{"compound": "Mn3HfP2", "space_group": "C2/m, no. 12", "method": "DFT (r2SCAN)", "total magnetic moment per atom [μB/atom]": 0.52}
{"compound": "ZnNiP", "space_group": "F-43m, no. 216", "method": "DFT (r2SCAN)", "electronic DOS at the Fermi energy [per eV per atom]": 0.42}